Computed values

We ran r2SCAN+rVV10 on hexagonal YSi2(11-20) on polar orthorhombic ZrO2(110), fit 3 (remark: this method failed a lab check: work of separation) and found that its work of separation (WoS) is 1.53 J m-2.
When orthorhombic Y3TaO7(100) on cubic CsBr(110) is calculated with r2SCAN+rVV10, the work of separation (WoS) is 0.713 J m-2, the closest atomic contact across the interface is 2.71 Å and the interface dipole is -0.208 eV.
When a ZrNI/MoSe2 heterobilayer is calculated with r2SCAN+rVV10 with HSE06 band edges, the CBM of the top layer relative to the bottom layer is -0.402 eV.
We ran r2SCAN+rVV10 on cubic AgBr(100) on hexagonal WSe2(0001), fit 2 and found that its work of separation (WoS) is 0.392 J m-2, its closest atomic contact across the interface is 3.40 Å and its interface dipole is 0.472 eV.
When Ba(110) on top of TiC(110) is calculated with r2SCAN+rVV10, the interfacial spacing d is 2.24 Å.
When tetragonal Ta2Ni(101) on rhombohedral MgCN2(01-12) is calculated with r2SCAN+rVV10, the closest atomic contact across the interface is 1.94 Å and the interface dipole is 1.56 eV.
When Sb(0001) on top of Ca-terminated CaTiO3(010) is calculated with r2SCAN+rVV10 with HSE06 band edges, the n-type Schottky barrier is 2.37 eV.
When C2/m MgMoO4(110) on Fd-3m Si(111) is calculated with r2SCAN+rVV10, the closest atomic contact across the interface is 1.71 Å.
When tetragonal GaFeTa4 (P4/mcc) is calculated with r²SCAN, the magnetization M is 0.00 μB per atom.
When orthorhombic K2Se3(100) on tetragonal CuGaS2(110) is calculated with r2SCAN+rVV10, the work of separation (WoS) is 0.688 J m-2, the closest atomic contact across the interface is 2.44 Å and the interface dipole is -0.944 eV.
We ran r2SCAN+rVV10 with HSE06 band edges on trigonal Si3N4(10-10) grown on rhombohedral TlBiS2(01-12) and found that its VBM of the film relative to the substrate is -1.07 eV and its CBM of the film relative to the substrate is 4.68 eV.
We ran r2SCAN with HSE06 band edges on ZrO2 with a RuTa overlayer (remark: a learned potential made the glass; doubtful) and found that its p-type Schottky barrier is 3.79 eV.
When F-43m AlP(110) on P2/c Lu2WO6(100), fit 2 is calculated with r2SCAN+rVV10, the work of separation (WoS) is 1.49 J m-2, the closest atomic contact across the interface is 1.75 Å and the interface dipole is 1.29 eV.
When tetragonal Ta5Si3(101) on tetragonal Mo5Si3(101) is calculated with r2SCAN+rVV10, the work of separation (WoS) is 5.93 J m-2, the closest atomic contact across the interface is 2.50 Å and the work function difference (film minus the substrate) is -0.536 eV.
We ran r2SCAN+rVV10 on Na(110) on top of BaO-terminated BaZrO3(001) (remark: this method failed a lab check: a work of adhesion's change between two substrates) and found that its interfacial cleavage energy is 0.470 J m-2, its work of adhesion (capped at twice the metal surface energy) is 0.473 J m-2 and its θc is 36.8 degrees.
We ran r2SCAN+rVV10 with HSE06 band edges on tetragonal TaRu(101)/tetragonal SrS2(001) (remark: this method failed a lab check: a barrier's change between two metals on one substrate) and found that its n-type Schottky barrier is 1.09 eV and its p-type Schottky barrier is 1.29 eV.
We ran r2SCAN+rVV10 on tetragonal Ba2HfS4(001) on cubic CaTe(100) and found that its work of separation (WoS) is 0.455 J m-2, its closest atomic contact across the interface is 2.93 Å and its interface dipole is -0.856 eV.
When hexagonal InGaO3(11-20) on cubic SrS(100) is calculated with r2SCAN+rVV10, the work of separation (WoS) is 1.78 J m-2, the closest atomic contact across the interface is 2.41 Å and the interface dipole is 1.20 eV.
When α-V3S(100)/zircon-type HfSiO4(110) is calculated with r2SCAN+rVV10 with HSE06 band edges (remark: this method failed a lab check: a barrier's change between two metals on one substrate), the n-type Schottky barrier is 2.09 eV and the p-type Schottky barrier is 5.20 eV.
We ran r2SCAN+rVV10 on orthorhombic IrSi(010) on orthorhombic NiSi(001) and found that its work of separation (WoS) is 3.35 J m-2, its closest atomic contact across the interface is 2.27 Å and its work function difference (film minus the substrate) is 0.344 eV.
When cubic KMnF3(100) on cubic AgBr(100) is calculated with r2SCAN+rVV10, the work of separation (WoS) is 0.626 J m-2, the closest atomic contact across the interface is 2.67 Å and the interface dipole is -0.748 eV.
We ran r2SCAN+rVV10 with HSE06 band edges on P63/mmc Mg(10-10) on P-1 Fe3Al2Si3(001) (remark: this method failed a lab check: a barrier's change between two metals on one substrate) and found that its n-type Schottky barrier is 0.812 eV and its p-type Schottky barrier is 0.193 eV.
When a PbO/BiOI heterobilayer is calculated with HSE06 with r2SCAN's spin-orbit shift, the theoretical Eg(bottom layer) is 2.01 eV and the theoretical Eg(top layer) is 3.56 eV.
When orthorhombic Ag2O3(010) grown on scheelite-type SrZnF4(001) is calculated with r2SCAN+rVV10 with HSE06 band edges, the VBM of the film relative to the substrate is 2.28 eV and the CBM of the film relative to the substrate is -3.67 eV.
We ran r2SCAN+rVV10 on tetragonal Pt2Si(101) on trigonal Ag2F(10-10) and found that its work of separation (WoS) is 1.52 J m-2, its closest atomic contact across the interface is 2.57 Å and its work function difference (film minus the substrate) is 0.144 eV.
We ran r2SCAN+rVV10 with HSE06 band edges on hexagonal CdS(10-10) grown on tetragonal ThOS(001) and found that its VBM of the film relative to the substrate is 0.251 eV and its CBM of the film relative to the substrate is 0.595 eV.
We ran r2SCAN+rVV10 on C2/m NbSb2(001) on I41/a BaMoO4(001), fit 3 (remark: this method failed a lab check: work of separation) and found that its work of separation (WoS) is 1.05 J m-2.
We ran r2SCAN+rVV10 on monoclinic As2Se3(010) on cubic SrS(100) and found that its work of separation (WoS) is 0.352 J m-2, its closest atomic contact across the interface is 3.01 Å and its interface dipole is 0.532 eV.
When an YOI/ZrNCl heterobilayer is calculated with r2SCAN+rVV10, the binding energy per unit area is 11.3 meV Å⁻², the vdW gap width is 3.58 Å and the interface dipole is 0.0439 eV.
We ran r2SCAN+rVV10 with HSE06 band edges on 3C-Ag(111)/orthorhombic ScAlO3(100), fit 3 (remark: this method failed a lab check: a barrier's change between two metals on one substrate) and found that its n-type Schottky barrier is 2.62 eV and its p-type Schottky barrier is 3.92 eV.
We ran r2SCAN+rVV10 with HSE06 band edges on orthorhombic In4Se3(010) grown on tetragonal AlInAs2(100) [zincblende (110)] and found that its VBM of the film relative to the substrate is 0.203 eV and its CBM of the film relative to the substrate is -0.572 eV.
When HfSeS on PtS2 is calculated with HSE06 with r2SCAN's spin-orbit shift, the theoretical Eg(bottom layer) is 2.62 eV and the theoretical Eg(top layer) is 1.41 eV.